Calculated properties

Ba3CaFe2O9 (space group P-3m1), Ga_Fe defect, substituted fraction x = 1/6
functional: PBEsol+DMFT
largest local d moment surviving at long times in the paramagnet: 2.871 Bohr magnetons
largest instantaneous d-shell moment m_inst: 3.142 Bohr magnetons

Hf5MnSb2(101) surface (space group I4/mcm), thickness t = 7.3 Å
functional: PBEsol+DMFT
largest local d moment surviving at long times in the paramagnet: 0.409 Bohr magnetons
largest instantaneous d-shell moment m_inst: 2.018 Bohr magnetons
effective mass enhancement: 1.068

B2 VRu
functional: PBEsol+DMFT
largest local d moment surviving at long times in the paramagnet: 0.445 Bohr magnetons
largest instantaneous d-shell moment m_inst: 1.887 Bohr magnetons

Ni4TeSSe6 (space group Cm)
functional: PBEsol+DMFT
largest local d moment surviving at long times in the paramagnet: 0.086 Bohr magnetons
largest instantaneous d-shell moment m_inst: 1.094 Bohr magnetons
effective mass enhancement: 1.155